Computed values

Task: estimate the r²SCAN result for SrTa2Si4O14 (Cm).
Answer: calculated band gap 4.34 eV

Q: What does HSE06 give for BeSc₂Se₄ (Pnma, No. 62)?
A: The calculated band gap is 2.23 eV.

Task: estimate the HSE06 result for ScGaTi2Ta2O12 (Cmm2).
Answer: calculated band gap 3.93 eV

Task: estimate the HSE06 result for CuSbTeSe (Pnma, No. 62).
Answer: calculated band gap 1.14 eV

Q: What does HSE06 give for In₂Sb(PF₆)₂Cl₃ (P1, No. 1)?
A: The calculated band gap is 4.62 eV.

Task: estimate the PBEsol result for Rb₆ZnTl₆Ge₆ (R-3, No. 148).
Answer: calculated band gap 0.37 eV

Q: What does r2SCAN+rVV10 give for TiNb₂ (P-3m1, No. 164) (non-spin-polarized)?
A: The calculated band gap is 0.00 eV.

Task: estimate the r²SCAN result for BiP (C2/m, No. 12).
Answer: calculated band gap 0.00 eV

Q: What does HSE06 give for TeSeO4 (Pnma)?
A: The calculated band gap is 4.48 eV.

Task: estimate the DD-r2SCANH with spin-orbit coupling result for CsInO₂ (I-42d, No. 122).
Answer: calculated band gap 4.68 eV

Q: What does HSE06 give for In₂GeS (I-42d, No. 122)?
A: The calculated band gap is 0.59 eV.

Q: What does r²SCAN give for CaHgTi₂O₆ (Pmc2₁, No. 26)?
A: The calculated band gap is 2.81 eV.

Q: What does DD-r2SCANH give for CaFe2O4-type CaCo₂O₄?
A: The calculated band gap is 3.26 eV.

Task: estimate the PBEsol result for Mg₃AlHfTi₃N₈ (R-3m, No. 166).
Answer: calculated band gap 0.00 eV

Task: estimate the G0W0 with spin-orbit coupling result for Sr₃SnSe₂S₂ (Cm, No. 8).
Answer: calculated band gap 1.44 eV

Task: estimate the HSE06 result for NaTeO₃ (R3, No. 146).
Answer: calculated band gap 1.57 eV